Calculated properties

compound  symmetry  system  method  remark  result
Bi diffusion in bulk Rh  -  -  PBEsol  the same calculation in r2SCAN missed its lab check  Bi_Rh–V_Rh pair migration barrier 2.11 eV
amorphous 3:1:2 indium-gallium-zinc oxide  -  Ga atom (with a share of the trapped electrons; neighbours O at 1.86, 1.87 and 2.00 Å; nearest metal In at 2.68 Å; 2.76 Å from the defect) at interstitial H (charge -1; as a hydroxyl; nearest metals Zn at 2.6 Å, In at 2.8 Å, Ga at 2.8 Å, In at 2.8 Å and Zn at 2.9 Å)  r2SCAN  not checked against measurements; a learned potential made the glass; it may ionize in a larger cell; metals trap two of the electrons, and in HSE06 such forms are almost never as stable as charge +1; without the cell's charged background, about 0.2 eV higher per unit of positive charge; with the core hole its sign may differ  initial-state Ga 1s core-level binding energy shift relative to the Ga average in the defect-free film -0.07 eV; ΔEB(Ga 1s, initial state) with respect to the same site in the defect-free cell -0.03 eV
zincite (zinc oxide)  -  substitutional Ag impurity at the Zn site paired with a substitutional Na impurity at the Zn site, charge 0, Cs symmetry, atom: the defect's Na, with 4 O as neighbours  PBEsol at r2SCAN's lattice  -  Einstein wavenumber ν̃_E in the stiffest direction with the remaining atoms held fixed 270 cm⁻¹
nickel monoaluminide  Pm-3m  under uniaxial tension along [221], all other stress components relaxed  r2SCAN  -  transverse strain ε_[1-10] under an applied tensile strain of 1% 0.1 %; transverse strain ε_[1-10] under an applied tensile strain of 2.5% 0.1 %; transverse strain ε_[1-10] under an applied tensile strain of 5% 0.2 %; transverse strain ε_[1-10] under an applied tensile strain of 7.5% 0.2 %
ditungsten nitride  I41/amd  free-standing (001) slab, 0.79 nm thick,, atomic layers: 12, termination: W on N (both surfaces), as-cut outer layer spacing: 0.14 Å  PBEsol on rescaled r2SCAN geometries  -  electronic density of states at the Fermi energy, N(EF) 0.433 states/(eV atom)
the gas-phase reaction WOCl4(NH3) → WOCl4 + NH3  -  -  a collision-limit estimate on r2SCAN-D4//PBE0-D3(BJ)  not checked against measurements  common logarithm of an upper bound on the high-pressure-limit rate constant in s⁻¹ at 200 °C 7.4; common logarithm of an upper bound on the high-pressure-limit rate constant in s⁻¹ at 300 °C 9.1; common logarithm of an upper bound on the high-pressure-limit rate constant in s⁻¹ at 400 °C 10.2
wurtzite gallium nitride  -  substitutional Li impurity at the Ga site paired with the Li interstitial, charge 0, spin 1/2, about Cs symmetry, nucleus: Ga with 4 N at 1.94 to 1.95 Å, 4.37 Å from the atom with the most spin, mean of 2 alike  DD-PBE0 on HSE06 geometries  the isotropic part lacks core polarization  isotropic hf interaction constant a of ⁶⁹Ga -9.13 MHz; b(⁶⁹Ga) (axial hf term, A∥ = a + 2b) 0.98 MHz
alpha-alumina  R-3c  substitutional Mg impurity at the Al site paired with a substitutional Y impurity at the Al site, charge +1, spin 1, about C1 symmetry, nucleus: Y with 8 O at 2.07 to 3.04 Å, part of the defect, 3.11 Å from the atom with the most spin  PBEsol on HSE06 geometries  -  local spin population from Voronoi analysis 0.016 electrons
amorphous Ga-Zn oxide (Ga:Zn = 1:5)  -  O atom (neighbours Zn at 1.92 Å (which has 4 O), Zn at 1.96 Å (4 O), Zn at 1.96 Å (4 O), Zn at 2.00 Å (4 O)), defect-free, quenched sample 7  LAK ΔSCF on r2SCAN geometries  not checked against measurements; a learned potential made the glass  EB(O 1s) − ⟨EB(O 1s, defect-free film)⟩ 0.12 eV
fourth intermediate in the aqueous cleavage of the Si-Ge bond of SiF3-Ge(GeH3)3 (a cluster model of SiGe) by OH⁻  -  3 further explicit waters, etchant at 1 mol/L, associative path; at this point: with the bond broken and a new group on the center  B3LYP-D4/C-PCM  -  r(Si–Ge_leaving) 5.144 Å
pristine Au(111)  -  ordered monolayer of the alcohol C12H26O (R-OH → RO* + ½ H2, R = dodecyl), 1-molecule cell, 4.58 molecules/nm²  r2SCAN+rVV10 on rev-vdW-DF2 geometries  this kind of calculation missed its lab check; such changes were mostly too negative; without the herringbone reconstruction  work function shift relative to the uncoated surface -0.78 eV
the reaction CH3CH(CH3)OH* → CH3C(CH3)OH* + H* on Mo(110) precovered with 2.7 CH2CHCH2 per nm²  -  1.12 nm² cell  harmonic transition-state theory on RPBE//rev-vdW-DF2  may be too fast, as any rise to the separated fragments isn't counted  log10(sr) at 300 °C, with sr the reactive sticking coefficient without blocking by the layer -18.2
monoclinic hafnium oxide  -  substitutional Ba impurity at the Hf site paired with a substitutional Nb impurity at the Hf site, charge 0, spin 1/2, about C1 symmetry, nucleus: O with 1 O at 2.04 Å and 4 Hf at 2.13 to 2.77 Å, with the most spin  DD-PBE0 on HSE06 geometries  this charge is never the stable one  Fermi contact hyperfine coupling a_iso of ¹⁷O -79.3 MHz; uniaxial hyperfine constant b of the oxygen-17 nucleus (A∥ = a + 2b) -86.9 MHz; ¹⁷O nuclear quadrupole coupling e²Qq/h -7.42 MHz; local spin population from Voronoi analysis 0.527 electrons
N vacancy close to the SiO2/Al0.25Ga0.75N interface for the two polar orientations of Al0.25Ga0.75N  -  in Al0.25Ga0.75N, 5.9 Å from interface 2 (Al0.25Ga0.75N (000-1), N face, against SiO2), 2 Al + 2 Ga neighbours  HSE06  one site in one model; this method missed its lab check  (0/-1) charge transition level above the VBM of amorphous SiO2 4.40 eV; separation between the amorphous SiO2 conduction-band edge and the 0/-1 trap level, EC − Et 3.07 eV
gaseous LaCl2(OSiMe3)  -  name: dichloro(trimethylsiloxo)lanthanum  G0W0@ωB97X-D3(BJ)//ωB97X-D3(BJ)  not checked against measurements  electron binding energy of occupied level 13, numbered downward from the highest with degenerate levels taken together 22.9 eV; electron binding energy of occupied level 14, numbered downward from the highest with degenerate levels taken together 23.0 eV; electron binding energy of occupied level 15, numbered downward from the highest with degenerate levels taken together 25.7 eV; electron binding energy of occupied level 16, numbered downward from the highest with degenerate levels taken together 26.9 eV; electron binding energy of occupied level 17, numbered downward from the highest with degenerate levels taken together 27.0 eV; electron binding energy of occupied level 18, numbered downward from the highest with degenerate levels taken together 29.7 eV
amorphous In-Ga-O with In:Ga = 1:5  -  O atom (bonded to 1 In and 2 Ga; 3.53 Å from the defect) at interstitial H (charge -1; as a hydroxyl; nearest metals Ga at 2.3 Å, Ga at 2.7 Å, Ga at 2.7 Å, Ga at 2.7 Å and In at 2.8 Å)  r2SCAN  such values missed their lab check; a learned potential made the glass; metals trap two of the electrons, and in HSE06 such forms are almost never as stable as charge +1; includes a lasting rearrangement of the glass  C_Q(¹⁷O) 5.74 MHz; η (EFG) 0.44
amorphous In-Ga-Zn oxide (In:Ga:Zn = 3:1:1)  -  O atom (bonded to 2 In, 1 Ga and 1 Zn; to 1 In, 1 Ga and 1 Zn without the defect; 3.42 Å from the defect) at interstitial H (charge -1; as a hydroxyl; nearest metals Ga at 2.4 Å, Zn at 2.5 Å, In at 2.6 Å, In at 2.8 Å and In at 2.9 Å)  LAK on r2SCAN geometries  such values missed their lab check; a learned potential made the glass; it may ionize in a larger cell; metals trap two of the electrons, and in HSE06 such forms are almost never as stable as charge +1; includes a lasting rearrangement of the glass  C_Q(¹⁷O) 3.73 MHz
cubic boron nitride  -  substitutional C impurity at the B site paired with a vacant B site, charge 0, spin 1, about Cs symmetry, nucleus: B with 4 N at 1.51 to 1.58 Å, 3.04 Å from the atom with the most spin, mean of 2 alike  DD-PBE0 on HSE06 geometries  -  a_iso(¹¹B) -8.19 MHz; axial part b of the boron-11 hyperfine tensor (where A∥ = a + 2b) 1.13 MHz; CQ(¹¹B) -0.47 MHz; local spin population from Voronoi analysis -0.007 electrons
aqueous cleavage of the Si-Sb bond of SiH2(OH)-SbH2 (a cluster model of antimony-doped silicon) by water (helped by NH3)  -  1 M etchant, 3 more waters treated explicitly, associative channel  ωB97M-V/SMD//B3LYP-D4  this method missed its lab check  gas-phase electronic contribution to the activation free energy at 25 °C 18.1 kJ mol⁻¹; implicit-solvent correction to the activation free energy at 25 °C -34.4 kJ mol⁻¹; ΔZPE‡ at 25 °C 15.9 kJ mol⁻¹; thermal enthalpy contribution to the Gibbs free energy of activation at 25 °C -3.6 kJ mol⁻¹; entropy term (-TΔS) of the free energy barrier at 25 °C 58.7 kJ mol⁻¹
pristine Ru(10-10)  -  ordered monolayer of the phosphonic acid C12H27O3P (R-PO(OH)2 → RPO3H* + ½ H2, R = dodecyl), 1-molecule cell, 4.36 molecules/nm²  BEEF-vdW on rev-vdW-DF2 geometries  not checked against measurements  energy change per molecule on reaction of the gas with the uncoated surface (negative if energy is released) -2.78 eV; bare-substrate work function 4.96 eV
H3PO4-aided aqueous reaction of water with the SiGe model cluster Ge(SiH3)2(OH)-SiH3 that breaks the Ge–Si bond  -  direct reaction in 1 M etchant without forming an adduct, 3 extra explicit solvent waters  ωB97M-V/SMD//B3LYP-D4  this method missed its lab check; ωB97M-V's barriers for Ge and SiGe are far above those from measured etch rates  free energy of activation ΔG_act (25 °C, max. rise from reactants or any prior minimum) 174.2 kJ mol⁻¹; common logarithm of the transition-state theory (TST) rate per bond per second in 1 molar etchant at 25 °C -17.7; base-10 logarithm of the second-order rate constant per bond in L/(mol·s) from the Eyring equation at 25 °C and infinite dilution -17.7
Ta at the coincidence interface of Cu(111) with Ta-terminated trigonal Ta2N(0001)  -  one solute atom per 0.72 nm², matched at 13:9 surface cells, rotated by 13.9°, Ta2N strained by -1.2% and -1.2%  r2SCAN  this method missed its lab check; an idealized interface, with no sites tried inside the Ta2N; the conductor would break within itself first  Δ(2γ_int) per solute atom in the Rice-Wang model, solute on the Ta2N fracture surface (negative = embrittling) 0.97 eV; change in work of separation per unit area, solute on the Ta2N fracture surface 0.22 J/m^2
HfZrO4  Pc  N on O's site next to N on O's site, polar orthorhombic phase, Hf and Zr in alternate (001) planes, charge +1, spin 1/2, on the O site with 1 Hf and 2 Zr at a mean 2.11 Å and the O site with 1 Hf and 2 Zr at a mean 2.11 Å, about C1 symmetry, nucleus: Hf with 6 O at 2.05 to 2.23 Å and 2 N at 2.16 to 2.90 Å, 2.16 Å from the atom with the most spin  HSE06  the isotropic part lacks core polarization  isotropic hyperfine coupling constant of ¹⁷⁷Hf -5.29 MHz; dipolar ¹⁷⁷Hf hyperfine coupling constant T (A∥ = a_iso + 2T) 0.73 MHz
aqueous Si-O scission with F⁻ as the etching species (SiF3-OSi(OH)3 cluster for SiO2)  -  1 M etchant, 6 more waters treated explicitly, associative channel  ωB97M-V/SMD//B3LYP-D4  this method missed its lab check  free energy of activation ΔG_act (25 °C, max. rise from reactants or any prior minimum) 26.8 kJ mol⁻¹; common logarithm of the transition-state theory (TST) rate per bond per second in 1 molar etchant at 25 °C 8.1
C49-TiSi2(021), Si termination, with S in a subsurface interstitial site  -  axes a < c < b, 1.2 S atoms/nm², most stable site up to 2.37 Å deep  BEEF-vdW on rescaled rev-vdW-DF2 geometries  the same calculation in rev-vdW-DF2 missed its lab check on pure metals; the real surface would probably be partly covered by its own adatoms; a host atom moved far off its site; metastable, as a structure with a displaced host atom lies over 1 eV lower  S incorporation energy referenced to gaseous H2S minus H2 (negative means exothermic) 2.99 eV; energy relative to adsorbed S 4.78 eV
InP (F-43m) with Tl on 6.25% of the In sites (1.2×10²¹ cm⁻³)  -  periodic array of neutral dopants, at the undoped r2SCAN+rVV10 lattice, no spin-orbit coupling  HSE06 on r2SCAN geometries  not checked against measurements  root-mean-square matrix element for electron scattering by dopants, multiplied by the cell volume, at wavevector transfer 1.07 Å⁻¹ and 0.81 eV from the band edge 59 eV Å³
individual Ta adatom at the Zn(0001) B-step with triangular microfacets  -  -  r2SCAN+rVV10  this method missed its lab check on barriers  upper-terrace diffusion barrier (hopping) 1.096 eV
amorphous In-Zn-O with In:Zn = 1:2  -  In atom (with a share of the trapped electrons; neighbours O at 2.18, 2.21, 2.22 and 2.35 Å; nearest metal Zn at 2.65 Å; 1.7 Å from the defect) at an O vacancy (charge 0; the missing O was bonded to 2 In and 2 Zn; nearest metals In at 1.7 Å, Zn at 2.1 Å, Zn at 2.4 Å, In at 2.6 Å and Zn at 3.2 Å)  r2SCAN ΔSCF  not checked against measurements; a learned potential made the glass; it may ionize in a larger cell  EB(In 3d) − ⟨EB(In 3d, defect-free film)⟩ -0.32 eV
bare θ-TaN(0001), ending in Ta  -  O atom (bonded to 3 Ta of the surface; one of 2 alike) of reacted MoO2Cl2 (split into ClMo (on Ta), 2 × O (on Ta) and Cl (on Ta)), coverage = 1.12/nm2  PBEsol ΔSCF on r2SCAN+rVV10 geometries  not checked against measurements; the surface is metastable, as it has a lower form; other products may be lower  ΔBE(O 1s) vs. O bonded to Mo in MoO2Cl2(g) (adsorbate-free surface work function Φ added) -2.63 eV
amorphous In-Ga-O with In:Ga = 1:2  -  O atom (bonded to 3 Ga; 2.92 Å from the defect) at an O vacancy (charge +2; the missing O was bonded to 1 In and 2 Ga; nearest metals Ga at 2.4 Å, In at 2.5 Å, Ga at 2.5 Å, In at 3.1 Å and Ga at 3.6 Å)  HSE06 on r2SCAN geometries  such values missed their lab check; a learned potential made the glass; includes a lasting rearrangement of the glass  C_Q(¹⁷O) 4.47 MHz
the gas-phase protolysis Ta(CH3O)2Cl3 + CH3OH → Ta(CH3O)3Cl2 + HCl  -  -  PW6B95-D3(BJ)//ωB97X-D3(BJ)  the same calculation in ωB97M-V missed its lab check on activation energies  activation enthalpy ΔH‡ at 298 K for the singlet pathway from isolated reactants -2.4 kJ mol⁻¹
pristine Cu(110)  -  ordered monolayer of the thiol C12H26S (R-SH → RS* + ½ H2, R = dodecyl), 1-molecule cell, 3.72 molecules/nm²  BEEF-vdW on rev-vdW-DF2 geometries  not checked against measurements  bare-substrate work function 4.66 eV